First-principles data

## O vacancy near the interface of an amorphous Al2O3 layer on a MoS2 monolayer, 4.8 Å from interface 2 in a-Al2O3, coordinated by 3 Al
TASK results
remark: one site in one model; one charge is only metastable; a lower structure may be missing; the same calculation in HSE06 missed its lab check
E(+2/+1) − Ev, 1L-MoS2: 3.32 eV

## Pca2_1 ZrO2:(La,Sc) with 3.12% La and 3.12% Sc on the cation sublattice and 1.56% charge-compensating V_O on the O sublattice, fully relaxed, one Zr30LaScO63 SQS, uniform shift-across (SA) switching path through Pbcm, O passing through the cation planes
HSE06 on r²SCAN+rVV10 geometries results
computed Eg (at the transition state): 4.77 eV

## zinc-blende gallium phosphide, O–Mg defect pair (O_P–Mg_Ga), charge 0, atom: O with 1 Mg at 2.10 Å and 3 Ga at 2.13 to 2.14 Å, part of the defect
PBEsol ΔSCF on r²SCAN geometries results
remark: such values missed their lab check; one k-point can split like atoms by about 0.3 eV
O 1s XPS chemical shift vs. O on the P site (q = +1): 0.08 eV

## monoclinic hafnium oxide, Y–S defect pair (Y_Hf–S_O), most favourable atomic arrangement for each defect charge
r2SCAN results
remark: not checked against measurements
relaxation volume in charge state +1 with the Fermi level at the valence band maximum: 17.8 Å^3
relaxation volume (charge state +1, electron reservoir at the CBM): 18.7 Å^3
gradient of formation energy against tensile biaxial strain, (001) plane, charge +1, p-type limit (EF at VBM): -299 meV/%
dE^f/dε under [100] uniaxial tension, charge state +1, EF = EV: -174 meV/%

## reactant complex of the gas-phase ligand exchange Pt(acac)2 + Al(CH3)2Cl → Pt(acac)Cl + Al(acac)(CH3)2, singlet; acac: acetylacetonate
PW6B95-D3(BJ)//ωB97X-D3(BJ) results
remark: not checked against measurements; a run didn't converge
enthalpy minus the summed enthalpies of the isolated reactants, all at 298 K: -82.8 kJ mol⁻¹

## Si(100)-(2×1) with the dangling bond of each dimer atom saturated by H, band of the antisymmetric N-C stretch of CH2 bonded to C and N (mixed with the rock of CH3 bonded to C; rock of CH2 bonded to C and N; 6 modes per cell) at the reacting site after the step Si-H* + Hf(NEt2)4 → Si-Hf(NEt2)3* + HNEt2, in-plane cell area of 1.2 nm²
PBEsol results
remark: the product may have lower forms
harmonic freq. (intensity-weighted avg.): 1156 cm^-1

## triclinic Ge4Se3S (space group P-1), Mo substituting for Ge (Mo_Ge), ordered alloy, Wyckoff 2i, site coordination 1 S + 2 Se, d_avg = 2.53 Å
r²SCAN+rVV10 results
closest molybdenum–sulfur distance, charge state +1: 2.44 Å
off-center displacement of Mo (charge state +1): 0.77 Å
closest molybdenum–sulfur distance, charge state 0: 2.46 Å
off-center displacement of Mo (charge state 0): 0.83 Å
closest molybdenum–sulfur distance, charge state -1: 2.48 Å
off-center displacement of Mo (charge state -1): 0.89 Å

## wurtzite gallium nitride, Fe–Be defect pair (Fe_Ga–Be_Ga), charge -1, spin 5/2, about C1 symmetry, nucleus: Ga with 4 N at 1.95 Å, 3.17 Å from the atom with the most spin
HSE06 results
remark: the isotropic part lacks core polarization
smallest-magnitude principal value of the ⁶⁹Ga hyperfine tensor: 5.07 MHz
middle principal value of A(⁶⁹Ga) by magnitude: 5.83 MHz
⁶⁹Ga A-tensor eigenvalue of largest magnitude: 8.29 MHz

## diffusion of N toward the bulk at the Al/Ru-terminated RuAl(110) surface, θ_N = 5.3 nm⁻² (4 atoms/cell), least-bound adatom, IS: lowest on-surface minimum, FS: lowest subsurface minimum at depth ≤ 2.15 Å, rest of the adlayer still adsorbed
rev-vdW-DF2 results
remark: not checked against measurements
overall activation barrier Ea (not ZPE-corrected): 1.29 eV
zero-point energy (ZPE) contribution to the activation barrier: -0.02 eV
attempt frequency at 300 °C: 7.1e+12 s⁻¹

## monoclinic zirconia (space group P21/c), Ir substituting for Zr (Ir_Zr), charge +1, spin 1, about C1 symmetry, nucleus: Zr with 7 O at 2.02 to 2.37 Å, 3.43 Å from the atom with the most spin
DD-PBE0 on HSE06 geometries results
remark: hardly checked against measurements for such a metal; the ground state is unsure; the isotropic part lacks core polarization
⁹¹Zr dipolar hyperfine term T (A∥ = a_iso + 2T): -0.77 MHz

## the gas-phase ion-pair formation e⁻ + InMe2(NMe2) → InMe2⁻ + NMe2⁺ (rearranged) + e⁻
ωB97M-V//ωB97X-D3(BJ) results
remark: not checked against measurements
reaction threshold energy from thermochemistry at 0 K: 7.22 eV

## YAG garnet, Pd substituting for Y (Pd_Y)
DD-RSH-CAM results
closest palladium–oxygen distance, charge state +2: 1.89 Å
off-center displacement of Pd (charge state +2): 0.63 Å
closest palladium–oxygen distance, charge state +1: 1.95 Å
off-center displacement of Pd (charge state +1): 0.60 Å
closest palladium–oxygen distance, charge state 0: 1.98 Å
off-center displacement of Pd (charge state 0): 0.54 Å

## InN (space group P63mc), wurtzite structure, in shear on (0001) along [1-100], other stresses relaxed
r2SCAN results
length of the most stretched In–N bond at 35% shear strain: 2.262 Å
length of the most stretched In–N bond at 36.8% shear strain: 2.280 Å
length of the most stretched In–N bond at 38.5% shear strain: 2.319 Å

## TaN (space group P-6m2), free-standing 3.03 nm thick (0001) film, 21 atomic layers, both faces Ta-terminated
r2SCAN results
remark: magnetic here, unlike the bulk, perhaps spuriously
relaxed interlayer spacing d_1,2 (layers numbered from the top): 1.470 Å
relaxed interlayer spacing d_2,3 (layers numbered from the top): 1.415 Å
relaxed interlayer spacing d_3,4 (layers numbered from the top): 1.453 Å

## cubic rhodium (space group Fm-3m), cleavage along a (111) plane doped with Zn at Rh sites, Zn areal density 4.0 nm⁻², i.e. 1 per 4 in-plane primitive cells, uncharged cell, interlayer spacing 2.19 Å at the cut
PBEsol on rescaled r²SCAN geometries results
remark: not checked against measurements; may be of another magnetic state
change in work of separation per Zn solute atom vs. the undoped crystal, without surface relaxation: -0.42 eV
maximum traction under rigid separation (estimated at the r2SCAN peak-traction opening): 35.2 GPa
peak traction change Δσ_max/σ_max,0 relative to the pure crystal (estimated at the r²SCAN peak opening): -6.9 %

## amorphous GaZnO_x (Ga/Zn = 1/5), O atom (neighbours Ga at 1.88 Å (which has 4 O), Zn at 1.91 Å (4 O), Zn at 2.04 Å (5 O), Zn at 2.12 Å (5 O)), defect-free, melt-quenched sample 3, broadened by 1 eV, energy scale aligned to the experimental peak of ZnO
r²SCAN with half a core hole results
remark: not checked against measurements; a learned potential made the glass
σ_peak of the O K-edge absorption (single peak): 1.16 Mb